Simulation summary

a t-ZrO2 (110) slab in vacuum (P42/nmc, 6 cation layers) (top and bottom surfaces each with 1 NH3 added per 26 Å², Miller indices of the 3.6 × 3.6 × 5.2 Å cell) was studied in r²SCAN+rVV10 (remark: not checked against measurements; it may have no barrier to the lower form; sensitive to the arrangement of H; only metastable), where its mean cation Bader charge in cation layer 1 (counted from the face with the higher vacuum level) equals 2.64 e, its mean cation Bader charge in cation layer 2 (counted from the face with the higher vacuum level) equals 2.68 e, its mean cation Bader charge in cation layer 3 (counted from the face with the higher vacuum level) equals 2.68 e, its mean cation Bader charge in cation layer 4 (counted from the face with the higher vacuum level) equals 2.68 e, its mean cation Bader charge in cation layer 5 (counted from the face with the higher vacuum level) equals 2.68 e and its mean cation Bader charge in cation layer 6 (counted from the face with the higher vacuum level) equals 2.64 e.

a free-standing HfO2 slab (parent phase: polar orthorhombic Pca21, orientation: (111), cation layers: 5) (polar c axis, coverage of 1 HF per 45 Å² on each face) was studied in r²SCAN+rVV10 (remark: not checked against measurements), where its mean cation Bader charge in cation layer 1 (counted from the polarization's positive face) equals 2.66 e, its mean cation Bader charge in cation layer 2 (counted from the polarization's positive face) equals 2.67 e, its mean cation Bader charge in cation layer 3 (counted from the polarization's positive face) equals 2.66 e, its mean cation Bader charge in cation layer 4 (counted from the polarization's positive face) equals 2.67 e and its mean cation Bader charge in cation layer 5 (counted from the polarization's positive face) equals 2.66 e.

Within r²SCAN+rVV10, a t-Hf0.5Zr0.5O2 (112) slab in vacuum (P42/nmc, 8 cation layers) (orientation given in the axes of a 3.6 × 3.6 × 5.2 Å cell, Hf planes alternating with Zr planes, 2 H2O per surface, in-plane cell area 37 Å²) (remark: not checked against measurements; it may have no barrier to the lower form; only metastable) is found to have a mean cation Bader charge in cation layer 1 (counted from the surface, mean of both faces) of 2.66 e, a mean cation Bader charge in cation layer 2 (counted from the surface, mean of both faces) of 2.65 e, a mean cation Bader charge in cation layer 3 (counted from the surface, mean of both faces) of 2.69 e and a mean cation Bader charge in cation layer 4 (counted from the surface, mean of both faces) of 2.68 e.

Within r²SCAN+rVV10, brookite TiO2(100) (Pbca, free-standing slab, 6 cation layers) (hkl in the 9.2 × 5.4 × 5.1 Å cell setting, NH-for-O substitution at 1 per 28 Å² on each face) (remark: not checked against measurements) is found to have a mean cation Bader charge in cation layer 1 (counted from the surface, mean of both faces) of 2.20 e, a mean cation Bader charge in cation layer 2 (counted from the surface, mean of both faces) of 2.35 e and a mean cation Bader charge in cation layer 3 (counted from the surface, mean of both faces) of 2.35 e.